Computed values

Compound & Space group & Case & Functional & Result \\
\hline
BaSrO4 & Cmmm & +1% biaxial strain in the (100) plane & RS-DDH & computed band gap 5.51 eV \\
TaNbInC & P-6m2 & - & WC & mean density of states in a window of roughly ±0.2 eV centred on EF 0.428 states/eV per atom \\
CoRu₃La₂ & R3̄m, No. 166 & - & PBEsol+DMFT & largest long-lived d-shell local moment in the paramagnetic state 0.618 μ_B; largest instantaneous d-shell magnetic moment 1.577 μ_B; m*/m_band 1.553 \\
MgPb2HgTe4 & Pm & - & PET-OMat-S (machine-learned potential) & bulk modulus B 24 GPa \\
Cu₂RhTi & I4/mmm, No. 139 & - & MACE-MPA-0 (machine-learned potential) & cell volume per atom 13.4 Å3/atom \\
PbCdSe₂ & P4/mmm, No. 123 & - & SCAN+rVV10 & E_form -0.52 eV per atom \\
SnCd₂O₄ & Imma, No. 74 & on the lattice of Mg2SnO4 & GGA-PBEsol & computed band gap 0.72 eV \\
YEu₄Ba & P4/mmm, No. 123 & - & GGA-PBEsol & bulk modulus B 17 GPa \\